Simulation summary

Formula & Case & Method & Phonon-induced electrical resistivity parallel to the basal plane at 300 K [μΩ-cm] & Phonon-limited electrical resistivity ρ$_c$ at 300 K [μΩ-cm] & Electron-phonon coupling parameter & Electron mean free path (EMFP) at 300 K [nm] & expt. \\
\hline
delta-tungsten monocarbide & +1.2% [0001] uniaxial strain & GGA-PBEsol & 12.40 & 9.893 & 0.153 & 26.24 & unstrained WC (WC type, P-6m2): resistivity 19.2 μΩ cm; unstrained WC (hexagonal, P-6m2): resistivity 20 μΩ cm (293 K) \\